Relaxed structures from a DFT study of the asymmetric 48.9° grain boundary (1 -4 0)/(-10 -2 7) (Σ51) in L12 Al3Li

They can include metastable forms and reference structures, such as a clean host or a free molecule. Learned potentials proposed many of the starting structures, and made any amorphous part.

A form of the boundary (288 Al and 96 Li atoms), relaxed in r2SCAN:
384
Lattice="12.0028 0 -0.0029 0 16.4963 0.0014 2.4423 -4.1329 32.0157" pbc="T T T"
Li 0 0 0
Li 8.009 0.008 0.01
Al 6.001 8.248 -0.001
Al 10.002 8.249 0.003
Al 1.995 1.933 0.5
Al 5.993 1.942 0.477
Al 10.006 1.942 0.517
Al 4.012 10.193 0.468
Al 8.003 10.192 0.486
Al 12.001 10.193 0.464
Al 2.005 12.132 0.94
Li 3.982 3.881 0.972
Li 8.017 3.874 0.988
Li 11.997 3.863 0.998
Al 6 12.131 0.963
Al 10 12.129 0.966
Al 6.004 5.809 1.432
Al 4.007 14.063 1.433
Al 8.003 14.069 1.441
Al 12.003 14.062 1.435
Al 1.993 5.813 1.463
Al 10.01 5.815 1.466
Li 3.994 7.767 1.917
Li 8.009 7.772 1.947
Li 12.011 7.765 1.929
Al 2.002 16.006 1.917
Al 6.002 16.012 1.933
Al 9.994 16.007 1.946
Al 3.996 1.444 2.422
Al 8.005 1.453 2.44
Al 2.01 9.718 2.412
Al 5.994 9.71 2.443
Al 10.012 9.697 2.425
Al 11.988 1.439 2.503
Al 1.984 3.39 2.933
Al 5.999 3.379 2.893
Li 4.022 11.646 2.904
Li 7.99 11.647 2.913
Li 11.997 11.633 2.872
Al 10.013 3.414 2.995
Al 2.03 13.549 3.349
Al 3.976 5.319 3.392
Al 8.012 5.329 3.385
Al 12.018 5.309 3.397
Al 6 13.557 3.392
Al 9.99 13.576 3.414
Al 5.991 7.257 3.815
Li 4.03 15.518 3.828
Li 7.993 15.487 3.849
Li 12.011 15.498 3.825
Al 2.018 7.284 3.866
Al 10.021 7.276 3.876
Al 12.046 9.201 4.341
Al 2.038 0.958 4.366
Al 6.034 0.973 4.365
Al 9.884 0.962 4.388
Al 3.957 9.239 4.361
Al 8.039 9.227 4.382
Li 3.966 2.885 4.819
Al 2.058 11.172 4.85
Li 8.027 2.952 4.887
Al 6.013 11.193 4.905
Al 9.95 11.175 4.857
Li 11.989 2.918 4.963
Al 12.037 13.114 5.247
Al 5.988 4.84 5.258
Al 2.037 4.791 5.42
Al 4.035 13.112 5.372
Al 8.014 13.066 5.395
Al 10.036 4.891 5.452
Al 12.111 6.736 5.747
Li 8.011 6.826 5.696
Al 2.082 15.036 5.719
Al 6.058 15.08 5.729
Li 3.91 6.809 5.815
Al 9.938 15.06 5.841
Li 11.98 0.467 6.046
Al 5.953 8.724 6.075
Al 4.012 0.439 6.309
Al 10.149 8.697 6.254
Al 7.999 0.536 6.466
Li 1.961 8.777 6.494
Al 5.936 2.495 6.63
Al 11.993 10.763 6.622
Al 2.003 2.298 6.929
Li 7.942 10.494 7.018
Li 4.098 10.676 7.213
Li 9.917 2.6 7.332
Al 4.057 4.412 7.263
Al 7.972 4.582 7.299
Li 2.009 12.703 7.277
Al 10.105 12.666 7.275
Al 12.02 4.431 7.431
Al 5.981 12.817 7.394
Al 5.994 6.335 7.489
Al 12.048 14.665 7.468
Al 7.988 14.678 7.85
Al 1.921 6.338 7.939
Al 11.121 7.122 8.196
Al 5.202 15.415 8.217
Al 2.418 -0.642 8.385
Li 11.99 0.801 8.553
Li 8.313 7.358 8.581
Al 5.886 8.905 8.645
Al 7.406 2.268 8.746
Al 1.377 10.407 8.83
Li 4.466 1.827 8.965
Al 9.299 0.341 9.15
Al 2.301 3.886 9.147
Al 3.225 8.496 9.14
Li 10.501 10.058 9.101
Al 8.362 12.206 9.19
Al 9.915 5.026 9.285
Al 3.906 13.388 9.315
Al 5.835 11.469 9.812
Al 5.155 6.633 9.904
Al 11.135 14.905 9.895
Li 11.842 3.221 9.977
Al 7.2 4.761 10.002
Li 1.179 13.029 10.025
Al 6.697 -0.065 10.071
Al 12.648 8.111 10.072
Al 7.909 9.619 10.289
Al 1.917 1.336 10.357
Al 3.231 11.059 10.641
Al 8.553 14.479 10.588
Al 9.244 2.763 10.681
Li 2.551 6.195 10.657
Li 3.908 -0.599 10.785
Al 9.945 7.627 10.768
Al 4.511 4.208 10.926
Al 10.498 12.483 11.015
Al 11.253 0.848 11.198
Li 5.192 9.107 11.233
Al 5.889 13.951 11.241
Al 11.872 5.69 11.318
Li 6.53 2.371 11.433
Al 12.518 10.584 11.412
Al 1.214 -1.085 11.648
Al 7.237 7.163 11.572
Al 1.868 3.773 11.839
Li 7.838 12.012 11.841
Al 8.585 0.389 12.022
Al 2.563 8.63 11.969
Li 9.199 5.216 12.065
Al 3.21 13.475 12.071
Al 3.879 1.835 12.234
Al 9.892 10.061 12.233
Al 4.558 6.659 12.529
Li 10.542 -1.571 12.555
Al 5.202 11.547 12.613
Al 5.891 -0.104 12.737
Al 11.21 3.279 12.663
Li 11.892 8.148 12.768
Al 6.549 4.745 12.916
Al 12.542 12.987 12.907
Li 1.244 1.345 13.123
Al 7.233 9.577 13.05
Al 1.87 6.193 13.295
Al 7.864 14.443 13.276
Al 8.539 2.801 13.412
Li 2.531 11.047 13.39
Al 9.221 7.641 13.54
Al 3.225 -0.598 13.572
Li 3.877 4.236 13.739
Al 9.875 12.489 13.735
Al 10.567 0.859 13.937
Al 4.552 9.107 13.918
Al 11.209 5.708 14.043
Li 5.217 13.962 14.024
Al 5.881 2.313 14.214
Al 11.87 10.562 14.21
Al 12.566 -1.089 14.39
Li 6.571 7.171 14.389
Al 1.213 3.763 14.59
Al 7.209 12.005 14.555
Li 7.883 0.369 14.72
Al 1.883 8.618 14.718
Al 8.545 5.226 14.857
Al 2.547 13.469 14.85
Al 3.223 1.817 15.026
Li 9.205 10.061 15.019
Al 9.881 -1.582 15.228
Al 3.89 6.666 15.23
Al 4.545 11.524 15.344
Li 10.55 3.273 15.368
Al 5.219 -0.115 15.517
Al 11.207 8.131 15.504
Al 5.892 4.727 15.677
Li 11.882 12.979 15.679
Al 6.548 9.58 15.848
Al 12.563 1.324 15.862
Al 7.219 -2.065 16.005
Li 13.22 6.183 16.007
Al 7.897 2.783 16.167
Al 1.882 11.04 16.152
Li 2.563 -0.616 16.335
Al 8.553 7.637 16.338
Al 3.238 4.233 16.51
Al 9.226 12.478 16.497
Li 3.895 9.09 16.646
Al 9.9 0.839 16.67
Al 10.555 5.697 16.784
Al 4.564 13.945 16.786
Li 5.24 2.302 16.995
Al 11.222 10.547 16.989
Al 11.898 -1.105 17.164
Al 5.9 7.137 17.157
Al 12.562 3.746 17.297
Li 6.562 11.994 17.294
Al 13.232 8.6 17.424
Al 7.236 0.358 17.459
Li 7.874 5.192 17.625
Al 1.879 13.453 17.624
Al 2.575 1.802 17.804
Al 8.564 10.051 17.8
Li 9.228 -1.599 17.99
Al 3.236 6.655 17.972
Al 9.893 3.256 18.096
Al 3.878 11.504 18.077
Al 4.571 -0.126 18.279
Li 10.568 8.127 18.276
Al 11.22 12.961 18.443
Al 5.224 4.722 18.475
Li 11.914 1.316 18.624
Al 5.906 9.563 18.603
Al 6.581 -2.08 18.738
Al 12.575 6.171 18.719
Li 13.201 11.019 18.891
Al 7.212 2.786 18.964
Al 1.903 -0.624 19.107
Al 7.896 7.619 19.098
Li 2.554 4.215 19.247
Al 8.554 12.467 19.277
Al 9.243 0.816 19.401
Al 3.236 9.085 19.351
Al 9.887 5.704 19.485
Li 3.903 13.934 19.46
Al 4.553 2.302 19.782
Al 10.566 10.528 19.78
Al 11.236 -1.112 19.943
Li 5.246 7.147 19.949
Al 11.882 3.733 20.045
Al 5.86 11.975 19.992
Li 6.608 0.351 20.173
Al 12.577 8.591 20.175
Al 7.208 5.2 20.442
Al 13.231 13.448 20.366
Al 1.927 1.78 20.602
Li 7.915 9.993 20.581
Al 2.573 6.674 20.696
Al 8.556 -1.588 20.773
Li 9.253 3.256 20.781
Al 3.192 11.515 20.816
Al 3.947 -0.12 20.999
Al 9.935 8.155 21.088
Al 4.5 4.736 21.246
Li 10.537 12.963 21.229
Al 5.201 9.6 21.333
Al 5.892 -2.116 21.426
Al 11.214 1.305 21.373
Li 11.894 6.169 21.357
Al 6.536 2.744 21.726
Al 12.528 11.027 21.657
Al 1.797 4.252 21.942
Al 7.749 12.428 21.943
Li 13.266 -0.665 21.989
Al 7.245 7.603 22.012
Li 2.603 9.142 22.037
Al 3.31 -2.542 22.12
Al 9.29 5.73 22.11
Al 8.61 0.895 22.203
Al 10.54 -1.024 22.7
Al 4.53 7.338 22.729
Al 6.083 0.158 22.824
Li 3.944 2.306 22.914
Al 11.22 3.867 22.875
Al 12.144 8.477 22.867
Al 5.147 12.022 22.865
Li 9.979 10.536 23.049
Al 13.068 1.956 23.184
Al 7.04 10.095 23.268
Al 8.559 3.459 23.369
Li 6.132 5.005 23.434
Li 2.455 11.562 23.461
Al 12.027 13.005 23.629
Al 9.243 -3.052 23.797
Al 3.324 5.241 23.818
Al 12.524 6.025 24.075
Al 6.457 -2.315 24.165
Al 2.397 -2.301 24.546
Al 8.451 6.029 24.525
Al 8.464 -0.453 24.62
Al 2.425 7.933 24.583
Al 4.34 -0.302 24.74
Li 12.436 -0.34 24.737
Al 6.473 7.781 24.715
Li 4.528 9.764 24.682
Li 10.347 1.688 24.801
Al 10.388 7.951 24.752
Li 6.503 1.87 24.996
Al 12.442 10.065 25.085
Al 2.452 1.6 25.392
Al 8.509 9.868 25.384
Li 12.484 3.587 25.52
Al 6.446 11.828 25.548
Al 10.433 11.924 25.705
Al 4.296 3.667 25.76
Al 8.492 3.639 25.94
Li 2.465 11.896 25.969
Al 4.507 -2.696 26.173
Li 10.536 5.554 26.199
Al 8.387 -2.717 26.285
Al 12.363 -2.673 26.295
Li 6.434 5.537 26.318
Al 2.334 5.628 26.267
Al 6.431 -0.703 26.619
Al 10.41 -0.749 26.642
Al 4.409 7.473 26.563
Al 12.409 7.573 26.594
Al 2.408 -0.75 26.767
Al 8.457 7.523 26.756
Al 8.432 1.171 27.109
Li 2.456 9.445 27.051
Li 6.418 9.411 27.127
Al 4.496 1.188 27.158
Al 12.387 1.191 27.165
Li 10.479 9.478 27.195
Al 6.406 3.136 27.632
Al 4.562 11.401 27.626
Al 8.411 11.391 27.65
Al 12.407 11.405 27.648
Al 10.488 3.124 27.653
Al 2.399 3.162 27.674
Al 4.424 5.088 28.139
Al 12.428 5.079 28.148
Li 10.415 -3.154 28.186
Li 2.434 -3.135 28.189
Li 6.452 -3.123 28.165
Al 8.454 5.106 28.199
Al 4.456 -1.213 28.6
Al 8.445 -1.194 28.622
Al 6.433 7.034 28.63
Al 10.469 7.044 28.622
Al 2.427 7.054 28.617
Al 12.415 -1.185 28.665
Al 4.433 8.95 29.019
Li 2.448 0.73 29.142
Li 6.455 0.716 29.101
Li 10.423 0.718 29.111
Al 8.446 8.985 29.121
Al 12.461 8.974 29.081
Al 2.457 10.925 29.511
Al 12.436 2.645 29.603
Al 4.433 2.666 29.59
Al 8.451 2.654 29.571
Al 6.44 10.91 29.575
Al 10.449 10.919 29.593
Al 4.451 -3.643 30.068
Al 8.443 -3.649 30.081
Al 12.443 -3.642 30.098
Li 2.434 4.598 30.085
Li 6.436 4.592 30.068
Li 10.451 4.596 30.097
Al 4.435 6.548 30.549
Al 2.443 -1.698 30.579
Al 6.442 -1.706 30.573
Al 10.438 -1.699 30.581
Al 8.441 6.554 30.583
Al 12.452 6.55 30.552
Al 4.445 0.234 31.048
Li 2.448 8.501 31.016
Li 6.428 8.489 31.026
Li 10.463 8.482 31.042
Al 8.445 0.232 31.052
Al 12.44 0.232 31.074
Al 6.442 2.172 31.528
Al 10.433 2.17 31.547
Al 4.439 10.421 31.498
Al 8.452 10.421 31.538
Al 12.45 10.431 31.514
Al 2.444 2.17 31.55
Al 4.444 4.114 32.011
Li 6.436 12.355 32.004
